α-AgGaO2 (R-3m); RPA@r2SCAN; formation energy -1.44 eV/atom
antiperovskite Sr3SnO; HSE; formation energy -1.57 eV/atom